| crystal | symmetry | theory | magnetic moment per atom [μB/atom] |
|---|---|---|---|
| β-InSe | P63/mmc | vdW-DF3-opt2 | 0.00 |